Calculated properties

amorphous In-Ga-Zn-O (In:Ga:Zn = 1:3:2), O atom (bonded to 1 Ga and 2 Zn; 3.19 Å from the defect) at an O vacancy holding one H (charge +1; as H on metal; the missing O was bonded to 1 In, 1 Ga and 2 Zn; nearest metals Ga at 1.8 Å, Zn at 1.9 Å, In at 2.4 Å, Zn at 2.6 Å and Ga at 3.6 Å)
functional: r2SCAN
remark: such values missed their lab check; a learned potential made the glass
NQCC C_Q for ¹⁷O: 4.37 MHz
electric-field-gradient (EFG) asymmetry η: 0.40

gaseous HfCp(NMe2)⁺, doublet, rearranged, cation of: (cyclopentadienyl)(dimethylamido)hafnium
functional: ωB97X-D3(BJ)
zero-point vibrational energy (ZPVE): 4.562 eV

clean (100) surface of MgO following HBr adsorption to a coverage of 0.7 molecules/nm², A = 1.41 nm² per surface cell
functional: RPBE//r2SCAN+rVV10
shift of the vacuum level from the unmodified surface, relative to the potential deep in the slab: 0.98 eV

gaseous GeMe2I2, name: diiododimethylgermane
functional: CCSD(T)//ωB97X-D3(BJ)
remark: not checked against measurements; probably a little low, as the bonds to iodine come out too short
VDE (anion): 2.42 eV

amorphous In-Ga-Zn-O (In:Ga:Zn = 3:1:1), In atom (with a share of the trapped electrons; neighbours O at 2.01, 2.15, 2.17 and 2.36 Å; nearest metal Ga at 2.63 Å; 1.63 Å from the defect) at an O vacancy holding one H (charge -1; as H on metal; the missing O was bonded to 2 In and 2 Zn; nearest metals Ga at 1.6 Å, In at 1.6 Å, Zn at 2.1 Å, Ga at 3.2 Å and Zn at 3.4 Å)
functional: HSE06 on r2SCAN geometries
remark: such values missed their lab check, which had only other elements; a learned potential made the glass; it may ionize in a larger cell; metals trap two of the electrons, and in HSE06 such forms are almost never as stable as charge +1
¹¹⁵In quadrupole coupling C_Q (eQV_zz/h): 216 MHz
electric-field-gradient (EFG) asymmetry η: 0.57

InCd₃ (Pm-3m, No. 221)
functional: r2SCAN
remark: the lattice has imaginary phonons at 295 K in one or more functionals
lattice constant a: 4.499 Å

Pca2₁ ZrO₂ with 12.5% Lu on cation sites, compensated by vacancies on 3.12% of O sites, zero stress, single Zr₂₈Lu₄O₆₂ SQS, single domain, axis 1 ∥ long axis, axis 3 ∥ P (fluorite reference)
functional: PBEsol
remark: not checked against measurements
C11: 328 GPa
C22: 370 GPa
C33: 361 GPa
C23: 130 GPa
C13: 106 GPa
C12: 140 GPa

bare amorphous Al2O3, ligand transfer O* + CCl4 → O-CCl3* + Cl*, which hands Cl to a top Al atom (originally bonded to 3 O), 1.11 nm² cell
functional: transition-state theory on r2SCAN+rVV10
remark: not checked against measurements; one patch of a glass that a learned potential made
common logarithm of the reaction frequency per free site in s⁻¹ at 150 °C, gas supplied at 1 Torr: 2.9
common logarithm of the reaction frequency per free site in s⁻¹ at 250 °C, gas supplied at 1 Torr: 2.7
common logarithm of the reaction frequency per free site in s⁻¹ at 350 °C, gas supplied at 1 Torr: 2.6
log10 of the rate constant (s⁻¹) from the adsorbed state at 150 °C: 6.8
log10 of the rate constant (s⁻¹) from the adsorbed state at 250 °C: 7.9
log10 of the rate constant (s⁻¹) from the adsorbed state at 350 °C: 8.7

monoclinic ZrO₂ (P2₁/c, No. 14), Zr vacancy defect paired with a Nb atom occupying a Zr lattice site, minimum-energy geometry along the jump path
functional: r2SCAN
remark: a rival form or path lies close; not checked against measurements
lowest principal value of the elastic dipole tensor for q = -3, EF = E_VBM (positive = expansive): -2.6 eV
second-largest principal value of the elastic dipole tensor Pij at q = -3 with the Fermi level at the valence band edge (positive sign for expansion): 0.0 eV
maximum principal elastic dipole, charge -3, EF − E_VBM = 0 (positive for expansion): 12.7 eV

ZnGaInO₄ (P2/m, No. 10), S atom occupying an O lattice site, cation-ordered model, O sublattice site surrounded by 1 Ga + 3 In at 2.15 Å on average, spin moment 1 μB at charge +1 and 0 μB at charge 0, higher-energy local minimum at charge +1
functional: HISS + one-dimensional multiphonon theory with HSE06 coupling
remark: one charge is never the lowest (negative U); other routes probably dominate; such values missed their lab check badly, and real capture can be far faster
direct MPE electron capture cross section at 300 K (initial charge +1): 3.4e-23 cm²

rearranged form of bare monoclinic HfO2(001), recoil ejection of Hf from the surface, single trajectory, Hf bonded to 5 O atoms of the slab and 0.92 Å lower than the highest atom, given 15.09 eV of kinetic energy along the outward normal, 1.06 nm² supercell, T = 0 K
functional: r2SCAN molecular dynamics
remark: may be off, as the trajectory didn't conserve energy well
displacement of Hf along the outward surface normal after 136.87 fs: 3.54 Å
displacement of Hf along the outward surface normal after 174.1 fs: 4.03 Å
displacement of Hf along the outward surface normal after 217.67 fs: 4.53 Å

the Al-terminated θ-CuAl2(110) / about 10 Å of melt-quenched TiN / Al-terminated θ-CuAl2(110) junction, the lowest in energy of 3 small samples, listed from the bottom up, close-packed rows parallel
functional: r2SCAN
remark: this method missed its lab check; a learned potential made the glass
lowest unrelaxed work of separation among the cuts: 2.18 J/m2
relaxed work of separation at the weakest unrelaxed cut: 1.72 J/m2
rigid work of separation (between the lower CuAl2 and the TiN): 2.18 J/m²
rigid work of separation (between the TiN and the upper CuAl2): 2.49 J/m²

the reaction TiCpCl3* → Ti(cyclo[CCHCHCHCH])Cl3* + H* on Si-terminated TiSi(210) (axes b < c < a)
functional: RPBE//rev-vdW-DF2
remark: this method puts whole depositions too far uphill; a bond is so stretched that an adsorbate may be little more than its pieces
reaction energy E_rxn, non-interacting separate adsorbates: 0.26 eV

isolated neutral Xe–Os atom pair, lowest-energy state found, classical scattering from the repulsive branch, as a function of c.m. collision energy
functional: scalar-relativistic MP2
remark: not checked against measurements; less sure, as one determinant describes the pair poorly
diffusion cross section at 100 eV: 5.84 Å²
diffusion cross section at 300 eV: 3.84 Å²
diffusion cross section at 1000 eV: 2.21 Å²
diffusion cross section at 3000 eV: 1.24 Å²

CaAg (Cmcm)
functional: PBEsol
remark: not checked against measurements
total Fermi surface area, summed over both spins: 22.6 Å⁻²
average Fermi velocity: 6.73 ×10⁵ m/s
g(EF), electronic density of states per atom at the Fermi level: 0.668 states/(eV atom)

exchange reaction MoO₂Br₂(g) + SiCl₄(g) → MoO₂BrCl(g) + SiBrCl₃(g)
functional: ωB97M-V//ωB97X-D3(BJ)
remark: not checked against measurements
ΔH_rxn at 298 K: 11.4 kJ mol⁻¹
Gibbs free energy of the products relative to the reactants at 100 °C and 1 bar: 4.5 kJ mol⁻¹
Gibbs free energy of the products relative to the reactants at 200 °C and 1 bar: 2.6 kJ mol⁻¹
Gibbs free energy of the products relative to the reactants at 300 °C and 1 bar: 0.7 kJ mol⁻¹
Gibbs free energy of the products relative to the reactants at 400 °C and 1 bar: -1.2 kJ mol⁻¹

bare Mo(110) substrate, ordered monolayer of the phosphonic acid C4H11O3P (R-PO(OH)2 → RPO3* + H2, R = butyl)
functional: r2SCAN+rVV10 on rev-vdW-DF2 geometries
remark: not checked against measurements; a small difference, which magnifies errors
energy change per molecule added on taking the packing density from 3.58 to 4.09 per nm² (negative if energy is released): -3.0 eV
energy change per molecule added on taking the packing density from 4.09 to 4.77 per nm² (negative if energy is released): -3.0 eV

H₂O on Ge(100)-(2×1) where every dimer carries one SH on one atom and one H on the other, the SH always on the same side of the row, coverage 0.78 × 10¹⁴ cm⁻², molecular state
functional: r2SCAN+rVV10
total Bader charge summed over the adsorbate atoms, net of nuclear charge: -0.03 e
vacuum energy level shift on adsorption: -0.15 eV

SiHN(C(CH₃)(NCH₃))(CH₃) on a (10-11)-oriented Ru surface
functional: r2SCAN+rVV10//rev-vdW-DF2
remark: the same calculation in rev-vdW-DF2 missed its lab check; some starts fell apart, so it may be short-lived
formation energy ΔEf with respect to gaseous CH₄, NH₃, SiH₄ and H₂: 0.35 eV

4H-SiC, Ti interstitial, 4H polytype, charge +2, spin 1, about C3v symmetry, nucleus: Si with 4 C at 1.84 to 1.97 Å and 1 Ti at 2.52 Å, 2.52 Å from the atom with the most spin, mean of 3 alike
functional: PBEsol on HSE06 geometries
spin density integrated over the atom's Voronoi cell: 0.034 electrons

an isolated pair of neutral He and Ta atoms, lowest electronic state found, the interaction energy over the bare nuclei's repulsion
functional: scalar-relativistic r2SCAN
remark: not checked against measurements; lacks spin-orbit coupling, which matters here
Coulomb screening function at an internuclear distance of 0.6 Å: 0.0400
Coulomb screening function at an internuclear distance of 0.7 Å: 0.0279
Coulomb screening function at an internuclear distance of 0.8 Å: 0.0198
Coulomb screening function at an internuclear distance of 0.9 Å: 0.0141
Coulomb screening function at an internuclear distance of 1 Å: 0.0100
Coulomb screening function at an internuclear distance of 1.1 Å: 0.00696

gas-phase ion-pair formation e⁻ + GaMe2(NH3) → GaMe(NH3)⁺ + CH3⁻ + e⁻
functional: ωB97M-V//ωB97X-D3(BJ)
remark: not checked against measurements
thermochemical reaction threshold ΔE(0 K): 8.23 eV

tetragonal (P42/nmc) phase of ZrO₂ doped with Sc on 6.25% of cation sites, with 1.56% of the O sites vacant for charge compensation, coherent with the (111) plane of the polar phase at 0% biaxial strain, in its own most stable orientation, one SQS supercell (Zr₃₀Sc₂O₆₃)
functional: HSE06 on r2SCAN+rVV10 geometries
remark: not checked against measurements
HOMO offset relative to the polar Pca2_1 film, with levels aligned at the anions: -0.15 eV
CBM relative to the polar Pca21 film's CBM, anion-aligned: 0.50 eV

amorphous In-Ga-Zn-O (In:Ga:Zn = 2:1:1), O atom (of a hydroxyl; neighbours Ga at 1.96 Å (which has 4 O), Ga at 2.20 Å (5 O), In at 2.37 Å (5 O); H at 0.976 Å; 0.98 Å from the defect) at interstitial H (charge -1; as a hydroxyl; nearest metals Ga at 2.5 Å, Ga at 2.6 Å, In at 2.8 Å, Ga at 3.1 Å and Ga at 3.1 Å)
functional: LAK on r2SCAN geometries
remark: such values missed their lab check; a learned potential made the glass; it may ionize in a larger cell; metals trap two of the electrons, and in HSE06 such forms are almost never as stable as charge +1; includes a lasting rearrangement of the glass
NQCC C_Q for ¹⁷O: -6.50 MHz
electric-field-gradient (EFG) asymmetry η: 0.06